DFT results

Compound  System  Theory  Remark  Result
an isolated pair of neutral Ba and Ir atoms  lowest electronic state found, relative to the separate atoms  scalar-relativistic r2SCAN  not checked against measurements; lacks spin-orbit coupling, which matters here  two-body interaction energy at 1.2 Å separation 126.8 eV; two-body interaction energy at 1.3 Å separation 77.99 eV; two-body interaction energy at 1.4 Å separation 47.12 eV; two-body interaction energy at 1.5 Å separation 27.41 eV; two-body interaction energy at 1.6 Å separation 14.80 eV; two-body interaction energy at 1.8 Å separation 1.831 eV
isolated neutral Co–Ag atom pair  most stable electronic state found, E = 0 for the dissociated atoms  scalar-relativistic PBE0  not checked against measurements  two-body interaction energy at 0.3 Å separation 8077.7 eV; two-body interaction energy at 0.35 Å separation 5428.6 eV; two-body interaction energy at 0.4 Å separation 3771.0 eV; two-body interaction energy at 0.45 Å separation 2708.7 eV; two-body interaction energy at 0.5 Å separation 1988.0 eV; two-body interaction energy at 0.6 Å separation 1045.0 eV
isolated neutral Si–Pb atom pair  most stable electronic state found, E = 0 for the dissociated atoms  scalar-relativistic PBE0  not checked against measurements; lacks spin-orbit coupling, which matters here  two-body interaction energy at 1 Å separation 138.0 eV; two-body interaction energy at 1.1 Å separation 88.51 eV; two-body interaction energy at 1.2 Å separation 57.64 eV; two-body interaction energy at 1.3 Å separation 37.77 eV; two-body interaction energy at 1.4 Å separation 24.61 eV; two-body interaction energy at 1.5 Å separation 15.73 eV
an isolated pair of neutral P and S atoms  lowest electronic state found, relative to the separate atoms  scalar-relativistic Hartree-Fock  not checked against measurements  two-body interaction energy at 0.9 Å separation 103.8 eV; two-body interaction energy at 1 Å separation 69.72 eV; two-body interaction energy at 1.1 Å separation 44.92 eV; two-body interaction energy at 1.2 Å separation 27.35 eV; two-body interaction energy at 1.3 Å separation 15.53 eV; two-body interaction energy at 1.4 Å separation 7.904 eV
an isolated pair of neutral Se and Ba atoms  lowest electronic state found, relative to the separate atoms  scalar-relativistic Hartree-Fock  not checked against measurements  two-body interaction energy at 0.7 Å separation 933.1 eV; two-body interaction energy at 0.8 Å separation 567.9 eV; two-body interaction energy at 0.9 Å separation 359.3 eV; two-body interaction energy at 1 Å separation 238.1 eV; two-body interaction energy at 1.1 Å separation 162.8 eV; two-body interaction energy at 1.2 Å separation 112.8 eV
isolated neutral Te–W atom pair  most stable electronic state found, E = 0 for the dissociated atoms  scalar-relativistic r2SCAN  not checked against measurements; lacks spin-orbit coupling, which matters here  two-body interaction energy at 1.8 Å separation 7.503 eV; two-body interaction energy at 2 Å separation 0.637 eV; two-body interaction energy at 2.2 Å separation -2.240 eV; two-body interaction energy at 2.4 Å separation -3.142 eV
isolated neutral Li–C atom pair  most stable electronic state found, E = 0 for the dissociated atoms  scalar-relativistic Hartree-Fock  not checked against measurements  two-body interaction energy at 0.25 Å separation 345.1 eV; two-body interaction energy at 0.3 Å separation 233.5 eV; two-body interaction energy at 0.35 Å separation 162.3 eV; two-body interaction energy at 0.4 Å separation 115.5 eV; two-body interaction energy at 0.45 Å separation 84.29 eV; two-body interaction energy at 0.5 Å separation 63.03 eV
isolated neutral Cd–Tl atom pair  most stable electronic state found, E = 0 for the dissociated atoms  scalar-relativistic PBE0  not checked against measurements; lacks spin-orbit coupling, which matters here  two-body interaction energy at 2 Å separation 4.972 eV; two-body interaction energy at 2.2 Å separation 1.970 eV; two-body interaction energy at 2.4 Å separation 0.619 eV; two-body interaction energy at 2.6 Å separation 0.027 eV; two-body interaction energy at 2.8 Å separation -0.209 eV
an isolated pair of neutral Nb and La atoms  lowest electronic state found, relative to the separate atoms  scalar-relativistic PBE0  not checked against measurements  two-body interaction energy at 1.4 Å separation 44.23 eV; two-body interaction energy at 1.5 Å separation 26.69 eV; two-body interaction energy at 1.6 Å separation 15.22 eV; two-body interaction energy at 1.8 Å separation 3.008 eV; two-body interaction energy at 2 Å separation -1.493 eV; two-body interaction energy at 2.2 Å separation -2.727 eV
isolated neutral Ge–As atom pair  most stable electronic state found, E = 0 for the dissociated atoms  scalar-relativistic ωB97M-V  not checked against measurements  two-body interaction energy at 1.2 Å separation 43.13 eV; two-body interaction energy at 1.3 Å separation 26.86 eV; two-body interaction energy at 1.4 Å separation 16.10 eV; two-body interaction energy at 1.5 Å separation 8.949 eV; two-body interaction energy at 1.6 Å separation 4.227 eV; two-body interaction energy at 1.8 Å separation -0.714 eV
isolated neutral O–Hf atom pair  most stable electronic state found, E = 0 for the dissociated atoms  scalar-relativistic r2SCAN  not checked against measurements  two-body interaction energy at 0.2 Å separation 9077.0 eV; two-body interaction energy at 0.25 Å separation 5535.7 eV; two-body interaction energy at 0.3 Å separation 3591.7 eV; two-body interaction energy at 0.35 Å separation 2399.1 eV; two-body interaction energy at 0.4 Å separation 1646.6 eV; two-body interaction energy at 0.45 Å separation 1163.5 eV
isolated neutral Cd–Au atom pair  most stable electronic state found, E = 0 for the dissociated atoms  scalar-relativistic ωB97M-V  not checked against measurements  two-body interaction energy at 0.9 Å separation 484.7 eV; two-body interaction energy at 1 Å separation 309.4 eV; two-body interaction energy at 1.1 Å separation 200.9 eV; two-body interaction energy at 1.2 Å separation 131.6 eV; two-body interaction energy at 1.3 Å separation 86.88 eV; two-body interaction energy at 1.4 Å separation 57.32 eV
isolated neutral Cd–Bi atom pair  most stable electronic state found, E = 0 for the dissociated atoms  scalar-relativistic LDA  not checked against measurements  two-body interaction energy at 0.4 Å separation 8695.5 eV; two-body interaction energy at 0.45 Å separation 6094.2 eV; two-body interaction energy at 0.5 Å separation 4422.0 eV; two-body interaction energy at 0.6 Å separation 2494.3 eV; two-body interaction energy at 0.7 Å separation 1447.8 eV; two-body interaction energy at 0.8 Å separation 865.9 eV
isolated neutral Ir–Bi atom pair  most stable electronic state found, E = 0 for the dissociated atoms  scalar-relativistic Hartree-Fock  not checked against measurements; lacks spin-orbit coupling, which matters here  two-body interaction energy at 2 Å separation 5.160 eV; two-body interaction energy at 2.2 Å separation 1.692 eV; two-body interaction energy at 2.4 Å separation 0.255 eV
an isolated pair of neutral F and Cd atoms  lowest electronic state found, relative to the separate atoms  scalar-relativistic LDA  not checked against measurements  two-body interaction energy at 0.2 Å separation 8056.0 eV; two-body interaction energy at 0.25 Å separation 4963.3 eV; two-body interaction energy at 0.3 Å separation 3241.1 eV; two-body interaction energy at 0.35 Å separation 2234.9 eV; two-body interaction energy at 0.4 Å separation 1606.3 eV; two-body interaction energy at 0.45 Å separation 1173.3 eV
an isolated pair of neutral Ba and Re atoms  lowest electronic state found, relative to the separate atoms  scalar-relativistic Hartree-Fock  not checked against measurements  two-body interaction energy at 0.4 Å separation 8791.2 eV; two-body interaction energy at 0.45 Å separation 6101.0 eV; two-body interaction energy at 0.5 Å separation 4389.6 eV; two-body interaction energy at 0.6 Å separation 2432.8 eV; two-body interaction energy at 0.7 Å separation 1406.7 eV; two-body interaction energy at 0.8 Å separation 841.1 eV
an isolated pair of neutral Na and Ge atoms  lowest electronic state found, relative to the separate atoms  scalar-relativistic r2SCAN  not checked against measurements  two-body interaction energy at 0.15 Å separation 11672.5 eV; two-body interaction energy at 0.2 Å separation 6739.6 eV; two-body interaction energy at 0.25 Å separation 4295.3 eV; two-body interaction energy at 0.3 Å separation 2814.6 eV; two-body interaction energy at 0.35 Å separation 1907.4 eV; two-body interaction energy at 0.4 Å separation 1333.7 eV
an isolated pair of neutral Al and Ag atoms  lowest electronic state found, relative to the separate atoms  scalar-relativistic MP2  not checked against measurements  two-body interaction energy at 1.8 Å separation 0.664 eV; two-body interaction energy at 2 Å separation -1.297 eV; two-body interaction energy at 2.2 Å separation -2.045 eV
isolated neutral Ni–Hg atom pair  most stable electronic state found, E = 0 for the dissociated atoms  scalar-relativistic r2SCAN  not checked against measurements  two-body interaction energy at 1.4 Å separation 29.97 eV; two-body interaction energy at 1.5 Å separation 18.99 eV; two-body interaction energy at 1.6 Å separation 11.90 eV; two-body interaction energy at 1.8 Å separation 4.425 eV; two-body interaction energy at 2 Å separation 1.198 eV; two-body interaction energy at 2.2 Å separation -0.082 eV
isolated neutral Rb–Cd atom pair  most stable electronic state found, E = 0 for the dissociated atoms  scalar-relativistic Hartree-Fock  not checked against measurements  two-body interaction energy at 1.3 Å separation 64.42 eV; two-body interaction energy at 1.4 Å separation 45.21 eV; two-body interaction energy at 1.5 Å separation 32.23 eV; two-body interaction energy at 1.6 Å separation 23.33 eV; two-body interaction energy at 1.8 Å separation 12.84 eV; two-body interaction energy at 2 Å separation 7.555 eV
isolated neutral Cu–Ba atom pair  most stable electronic state found, E = 0 for the dissociated atoms  scalar-relativistic LDA  not checked against measurements  two-body interaction energy at 0.3 Å separation 9619.3 eV; two-body interaction energy at 0.35 Å separation 6468.8 eV; two-body interaction energy at 0.4 Å separation 4531.4 eV; two-body interaction energy at 0.45 Å separation 3182.6 eV; two-body interaction energy at 0.5 Å separation 2274.6 eV; two-body interaction energy at 0.6 Å separation 1251.7 eV
an isolated pair of neutral C and I atoms  lowest electronic state found, relative to the separate atoms  scalar-relativistic LDA  not checked against measurements; the basis may hold a barely bound electron too tightly  two-body interaction energy at 0.15 Å separation 10391.1 eV
isolated neutral Zn–Pb atom pair  most stable electronic state found, E = 0 for the dissociated atoms  scalar-relativistic Hartree-Fock  not checked against measurements; lacks spin-orbit coupling, which matters here  two-body interaction energy at 1.1 Å separation 134.0 eV; two-body interaction energy at 1.2 Å separation 85.50 eV; two-body interaction energy at 1.3 Å separation 55.20 eV; two-body interaction energy at 1.4 Å separation 36.10 eV; two-body interaction energy at 1.5 Å separation 23.86 eV; two-body interaction energy at 1.6 Å separation 15.89 eV
an isolated pair of neutral Co and Ir atoms  lowest electronic state found, relative to the separate atoms  scalar-relativistic r2SCAN  not checked against measurements; r2SCAN's free Co atom has a configuration that isn't the lowest in CCSD(T); lacks spin-orbit coupling, which matters here  two-body interaction energy at 1.6 Å separation 3.154 eV; two-body interaction energy at 1.8 Å separation -1.572 eV; two-body interaction energy at 2 Å separation -2.874 eV
an isolated pair of neutral Cl and Pb atoms  lowest electronic state found, relative to the separate atoms  scalar-relativistic PBE0  not checked against measurements; lacks spin-orbit coupling, which matters here  two-body interaction energy at 1.6 Å separation 12.13 eV; two-body interaction energy at 1.8 Å separation 2.724 eV; two-body interaction energy at 2 Å separation -1.527 eV; two-body interaction energy at 2.2 Å separation -3.259 eV
isolated neutral Si–Lu atom pair  most stable electronic state found, E = 0 for the dissociated atoms  scalar-relativistic MP2  not checked against measurements  two-body interaction energy at 1.8 Å separation 2.388 eV; two-body interaction energy at 2 Å separation -0.074 eV; two-body interaction energy at 2.2 Å separation -1.288 eV
isolated neutral Nb–Pt atom pair  most stable electronic state found, E = 0 for the dissociated atoms  scalar-relativistic ωB97M-V  not checked against measurements; lacks spin-orbit coupling, which matters here  two-body interaction energy at 1.8 Å separation 0.048 eV; two-body interaction energy at 2 Å separation -3.047 eV
isolated neutral Be–S atom pair  most stable electronic state found, E = 0 for the dissociated atoms  scalar-relativistic CCSD(T)  not checked against measurements  two-body interaction energy at 0.1 Å separation 4971.9 eV; two-body interaction energy at 0.125 Å separation 3501.1 eV; two-body interaction energy at 0.15 Å separation 2594.2 eV; two-body interaction energy at 0.2 Å separation 1586.0 eV; two-body interaction energy at 0.25 Å separation 1057.3 eV; two-body interaction energy at 0.3 Å separation 732.1 eV
isolated neutral Zr–Au atom pair  most stable electronic state found, E = 0 for the dissociated atoms  scalar-relativistic r2SCAN  not checked against measurements  two-body interaction energy at 0.8 Å separation 683.2 eV; two-body interaction energy at 0.9 Å separation 411.7 eV; two-body interaction energy at 1 Å separation 252.5 eV
an isolated pair of neutral Be and Pb atoms  lowest electronic state found, relative to the separate atoms  scalar-relativistic ωB97M-V  not checked against measurements  two-body interaction energy at 0.15 Å separation 9428.2 eV; two-body interaction energy at 0.2 Å separation 5252.0 eV; two-body interaction energy at 0.25 Å separation 3263.8 eV; two-body interaction energy at 0.3 Å separation 2162.8 eV; two-body interaction energy at 0.35 Å separation 1481.8 eV; two-body interaction energy at 0.4 Å separation 1044.2 eV
isolated neutral H–Y atom pair  most stable electronic state found, E = 0 for the dissociated atoms  scalar-relativistic MP2  not checked against measurements  two-body interaction energy at 0.6 Å separation 65.02 eV; two-body interaction energy at 0.7 Å separation 39.21 eV; two-body interaction energy at 0.8 Å separation 24.13 eV; two-body interaction energy at 0.9 Å separation 14.95 eV; two-body interaction energy at 1 Å separation 9.076 eV; two-body interaction energy at 1.1 Å separation 5.154 eV
an isolated pair of neutral Mg and W atoms  lowest electronic state found, relative to the separate atoms  scalar-relativistic r2SCAN  not checked against measurements  two-body interaction energy at 0.6 Å separation 701.7 eV; two-body interaction energy at 0.7 Å separation 408.1 eV; two-body interaction energy at 0.8 Å separation 254.1 eV